First-principles data

Compound & Symmetry & System & Functional & Remark & Result \\
\hline
Mg2AgAl & P63/mmc & on the lattice of Mg2CuAl & r2SCAN meta-GGA & - & mean nearest-neighbor separation 2.652 Å; average distance from the Ag site to its 11 nearest neighbors 2.769 Å \\
MoSi2-type Ti2Pd & I4/mmm & +1.5% uniaxial strain along [001], other dimensions held & r2SCAN meta-GGA & - & mean nearest-neighbor separation 2.749 Å; shortest Pd–X distance (X in the first shell) 2.749 Å; maximum distance from Pd to its first-shell neighbors 2.749 Å \\
orthorhombic Na2GeSSe2 & Cmc21 & in the Ag2GeSSe2 lattice & r2SCAN meta-GGA & - & mean nearest-neighbor separation 2.372 Å; average distance from the Na site to its 4 nearest neighbors 2.669 Å \\
monoclinic Y3CoTe & P21/m & strained +1.5% in shear between [010] and [100] & r2SCAN meta-GGA & - & mean nearest-neighbor separation 2.849 Å; shortest Te–X distance (X in the first shell) 3.152 Å; maximum distance from Te to its first-shell neighbors 3.305 Å \\
monoclinic Ba2MnWO6 & C2/m & in the Sr2MnWO6 lattice & DFT (PBEsol) & - & mean nearest-neighbor separation 2.116 Å; average distance from the Ba site to its 8 nearest neighbors 2.811 Å \\
orthorhombic WCu3 & Pmmn & in the TiCu3 lattice & DFT (PBEsol) & - & mean nearest-neighbor separation 2.512 Å; average distance from the W site to its 12 nearest neighbors 2.610 Å \\
monoclinic In2Ga4TeS3Se2 & Cm & strained +1.5% in shear between [010] and [001] & HSE06+D3 & - & mean nearest-neighbor separation 2.444 Å; shortest S–X distance (X in the first shell) 2.342 Å; maximum distance from S to its first-shell neighbors 2.543 Å \\
orthorhombic HfZr6In & Amm2 & +1.6% axial strain along [001] at fixed cross-section & r2SCAN meta-GGA & - & mean nearest-neighbor separation 3.158 Å; shortest Zr–X distance (X in the first shell) 3.141 Å; maximum distance from Zr to its first-shell neighbors 3.389 Å \\
breathing pyrochlore CuInCr4Se8 & - & ↑↑↓↓ spin order & DFT (PBEsol) & - & mean nearest-neighbor separation 2.483 Å \\
monoclinic ScHf2VC4 & P2/m & (010) biaxial strain, ε∥ = -4.5%, ε⊥ = 0 & r2SCAN meta-GGA & - & mean nearest-neighbor separation 2.127 Å; shortest C–X distance (X in the first shell) 2.064 Å; maximum distance from C to its first-shell neighbors 2.271 Å \\
tetragonal CdB2Te4 & I422 & in the PbB2Te4 lattice & DFT (PBEsol) & - & mean nearest-neighbor separation 2.436 Å; average distance from the Cd site to its 8 nearest neighbors 3.327 Å \\
monoclinic NaLiV2Se3S & C2/m & (001) biaxial strain, ε∥ = +3%, ε⊥ = 0 & HSE06 hybrid DFT & - & mean nearest-neighbor separation 2.534 Å; shortest V–X distance (X in the first shell) 2.374 Å; maximum distance from V to its first-shell neighbors 2.522 Å \\
WC-type NbN & P-6m2 & +2.25% shear strain between [1-100] and [0001] & r2SCAN meta-GGA & - & mean nearest-neighbor separation 2.206 Å; shortest N–X distance (X in the first shell) 2.206 Å; maximum distance from N to its first-shell neighbors 2.256 Å \\
tetragonal CrRuFe2 & P4/mmm & +2.4% axial strain along [110] at fixed cross-section & DFT (PBEsol) & doubtful & mean nearest-neighbor separation 2.509 Å; shortest Fe–X distance (X in the first shell) 2.509 Å; maximum distance from Fe to its first-shell neighbors 2.569 Å \\
rhombohedral HfZr2Co9 & R-3m & (0001) biaxial strain, ε∥ = +2%, ε⊥ = 0 & r2SCAN meta-GGA & - & mean nearest-neighbor separation 2.468 Å; shortest Hf–X distance (X in the first shell) 2.783 Å; maximum distance from Hf to its first-shell neighbors 3.241 Å \\
rhombohedral Ge6SnTe8 & R-3 & strained +1.5% in shear between [11-20] and [0001] & r2SCAN+rVV10 & - & mean nearest-neighbor separation 2.733 Å; shortest Sn–X distance (X in the first shell) 2.965 Å; maximum distance from Sn to its first-shell neighbors 2.970 Å \\
Ga7N2P2Sb3 & R3m & on the lattice of In7N2P2Sb3 & r2SCAN meta-GGA & - & mean nearest-neighbor separation 2.331 Å; average distance from the Ga site to the atoms in its nearest-neighbour shell 2.503 Å \\
tetragonal BaSrCa2Se8 & P422 & in the BaSrCa2Te8 lattice & HSE06 hybrid DFT & - & mean nearest-neighbor separation 2.778 Å; average distance from the Se site to the atoms in its nearest-neighbour shell 2.430 Å \\
rhombohedral Na3ScCl6 & R3 & in the Na3LuCl6 lattice & HSE06 hybrid DFT & - & mean nearest-neighbor separation 2.603 Å; average distance from the Sc site to its 6 nearest neighbors 2.512 Å \\
VCrP & P-62m & on the lattice of TiCrP & r2SCAN meta-GGA & - & mean nearest-neighbor separation 2.398 Å; average distance from the V site to its 11 nearest neighbors 2.651 Å \\
cubic SrSe & Pm-3m & in the BaSe lattice & HSE06 hybrid DFT & - & mean nearest-neighbor separation 3.435 Å; average distance from the Sr site to its 8 nearest neighbors 3.435 Å \\
rhombohedral In5AuAlN7 & R3m & in the In5GaAlN7 lattice & r2SCAN meta-GGA & - & mean nearest-neighbor separation 2.244 Å; average distance from the Au site to its 6 nearest neighbors 2.296 Å \\
orthorhombic CoGa2O6 & Pnnm & in the IrGa2O6 lattice & r2SCAN meta-GGA & - & mean nearest-neighbor separation 1.878 Å; average distance from the Co site to its 6 nearest neighbors 1.859 Å \\
rhombohedral La2Rh3Cd & R-3m & in the La2Rh3Zn lattice & r2SCAN meta-GGA & - & mean nearest-neighbor separation 2.696 Å; average distance from the Cd site to its 6 nearest neighbors 2.591 Å \\
orthorhombic TiTa3B4 & Pmm2 & +2.4% axial strain along [001] at fixed cross-section & r2SCAN meta-GGA & - & mean nearest-neighbor separation 2.128 Å; shortest Ta–X distance (X in the first shell) 2.396 Å; maximum distance from Ta to its first-shell neighbors 2.676 Å \\
Cd5SnS5Se & P3m1 & on the lattice of Pb5SnS5Se & DFT (PBEsol) & - & mean nearest-neighbor separation 2.582 Å; average distance from the Cd site to its 6 nearest neighbors 3.014 Å \\
orthorhombic Au2Ag6Bi & Immm & strained +1.5% in shear between [100] and [001] & r2SCAN meta-GGA & - & mean nearest-neighbor separation 2.849 Å; shortest Au–X distance (X in the first shell) 2.902 Å; maximum distance from Au to its first-shell neighbors 3.093 Å \\
monoclinic SnSeTe & C2/m & in the PtSeTe lattice & rVV10 & - & mean nearest-neighbor separation 2.792 Å; average distance from the Sn site to its 6 nearest neighbors 2.831 Å \\
tetragonal La2Hf2O5Se2 & I4/mmm & (001) biaxial strain, ε∥ = +1.5%, ε⊥ = 0 & r2SCAN meta-GGA & - & mean nearest-neighbor separation 2.327 Å; shortest Hf–X distance (X in the first shell) 1.931 Å; maximum distance from Hf to its first-shell neighbors 2.110 Å \\
Yb2AgAuIn4 & Amm2 & +3% uniaxial strain along [010], other dimensions held & r2SCAN meta-GGA & - & mean nearest-neighbor separation 2.912 Å; shortest Ag–X distance (X in the first shell) 2.845 Å; maximum distance from Ag to its first-shell neighbors 3.299 Å \\
tetragonal CoPtNi2Ge2 & P4mm & in the PdPtNi2Ge2 lattice & r2SCAN meta-GGA & - & mean nearest-neighbor separation 2.383 Å; average distance from the Co site to its 13 nearest neighbors 2.831 Å \\
rhombohedral InB4NP4 & R3m & in the GaB4NP4 lattice & r2SCAN meta-GGA & - & mean nearest-neighbor separation 1.877 Å; average distance from the In site to its 4 nearest neighbors 2.424 Å \\